DFT results

H-elimination step cyclo[CCHCHCHCHCH]* → cyclo[CCCHCHCHCH]* + H* on an Rh(111) slab
functional: r2SCAN+rVV10//rev-vdW-DF2
remark: the same calculation in rev-vdW-DF2 missed its lab check; the slab's lower magnetic state isn't used
activation energy (E$_a$) relative to the adsorbed reactant state: 1.14 eV

dissociation of adsorbed SiBr$_2$ into adsorbed SiBr and adsorbed Br on the Si-terminated (021) surface of C49-TiSi$_2$ (indexed with a < c < b)
functional: r2SCAN+rVV10//rev-vdW-DF2
remark: the same calculation in rev-vdW-DF2 missed its lab check; the surface itself rearranges
activation energy (E$_a$) relative to the adsorbed reactant state: 0.37 eV
E$_{TS}$ relative to the gas-phase reactant: -2.18 eV

Co(CO)$_2$(NO)* → Co(CO)(NO)* + CO* on Co(0001)
functional: rev-vdW-DF2
remark: this method missed its lab check
activation energy (E$_a$) relative to the adsorbed reactant state: 0.28 eV

reaction Al(CH3CH(CH2)CH3)(Cp)* → Al(CH3CH(CH2)CH3)* + (Cp)* on Al-terminated Al3Ti(110)
functional: r2SCAN+rVV10//rev-vdW-DF2
remark: the same calculation in rev-vdW-DF2 missed its lab check; the saddle has no imaginary mode on a rigid slab
activation energy (E$_a$) relative to the adsorbed reactant state: 0.24 eV

the reaction CN* → C* + N* on Si-terminated TiSi(210) (axes b < c < a)
functional: r2SCAN+rVV10//rev-vdW-DF2
remark: the same calculation in rev-vdW-DF2 missed its lab check
activation energy (E$_a$) relative to the adsorbed reactant state: 1.61 eV

the reaction Mo(N(CH3)2)3* → Mo(N(CH3)2)2* + N(CH3)2* on Si-terminated hexagonal MoSi2(10-11)
functional: r2SCAN+rVV10//rev-vdW-DF2
remark: the same calculation in rev-vdW-DF2 missed its lab check; the saddle has no imaginary mode on a rigid slab
activation energy (E$_a$) relative to the adsorbed reactant state: 0.12 eV

the reaction IrF6* → IrF5* + F* on Al/Ir-terminated IrAl(110)
functional: r2SCAN+rVV10//rev-vdW-DF2
remark: the same calculation in rev-vdW-DF2 missed its lab check; the surface itself rearranges; it probably has a faster way to split
activation energy (E$_a$) relative to the adsorbed reactant state: 0.04 eV
E$_{TS}$ relative to the gas-phase reactant: -4.51 eV

the reaction Mo((CH3)3CN)2(N(CH3)2)(NH2)* → Mo((CH3)3CN)2(HN(CH3)2)(NH)* on Mo/N-terminated β-Mo2N(001)
functional: optB88-vdW//rev-vdW-DF2
remark: the same calculation in rev-vdW-DF2 missed its lab check
activation energy (E$_a$) relative to the adsorbed reactant state: 2.06 eV

the reaction SiHOC(CH3)(CHC(CH3)(O))* → acac* + SiH* on Ru(10-11), acac: acetylacetonate
functional: rev-vdW-DF2
remark: this method missed its lab check
activation energy (E$_a$) relative to the adsorbed reactant state: 0.34 eV

reaction TaH3(Cp)* → TaH2(Cp)* + H* on Si-terminated TaSi2(10-12)
functional: r2SCAN+rVV10//rev-vdW-DF2
remark: the same calculation in rev-vdW-DF2 missed its lab check; the surface itself rearranges
activation energy (E$_a$) relative to the adsorbed reactant state: 0.37 eV

CH$_3$C(O)$_2$N(ads) → CH$_3$C(O)O(ads) + N(ads) on the Cu(111) surface
functional: rev-vdW-DF2
remark: this method missed its lab check
activation energy (E$_a$) relative to the adsorbed reactant state: 0.28 eV

Cl atom transfer from adsorbed Ta(CH$_3$)Cl to the Al-terminated Al$_3$Ta(110) surface, leaving Ta(CH$_3$)*
functional: RPBE//rev-vdW-DF2
activation energy (E$_a$) relative to the adsorbed reactant state: 0.78 eV

Al(CH$_3$)I* dissociation to Al(CH$_3$)* + I* on the (110) face of the γ phase of TiAl, Al-terminated
functional: RPBE//rev-vdW-DF2
activation energy (E$_a$) relative to the adsorbed reactant state: 0.03 eV

dissociation of adsorbed CH$_3$F into CH$_3$* and F* on Al-terminated θ-CuAl$_2$(001)
functional: r2SCAN+rVV10//rev-vdW-DF2
remark: the same calculation in rev-vdW-DF2 missed its lab check; a structure isn't fully relaxed
activation energy (E$_a$) relative to the adsorbed reactant state: 0.42 eV
E$_{TS}$ relative to the gas-phase reactant: 0.13 eV

AlH(CH$_3$)* dissociation to AlH* + CH$_3$* on RuAl(100)-Al
functional: r2SCAN+rVV10//rev-vdW-DF2
remark: the same calculation in rev-vdW-DF2 missed its lab check
activation energy (E$_a$) relative to the adsorbed reactant state: 0.77 eV

I atom transfer from adsorbed MoO$_2$I to the Si-terminated Mo$_3$Si(110) surface, leaving MoO$_2$*
functional: rev-vdW-DF2
remark: this method missed its lab check; the saddle is mainly another motion than the bond's breaking
activation energy (E$_a$) relative to the adsorbed reactant state: 0.44 eV